Calculated properties

[DFT (r2SCAN)] monoclinic Li2PuSbS4 [#10]: formation energy = -1.32 eV per atom
[DFT (r2SCAN)] La10Sn3Te3 [P-62m]: formation energy = -1.09 eV per atom
[r²SCAN+U] monoclinic strontium neptunium molybdenum oxide Sr2NpMoO6 [#14]: formation energy = -3.01 eV per atom
[DFT (r2SCAN)] La4Au3In [Pmm2]: formation energy = -0.79 eV per atom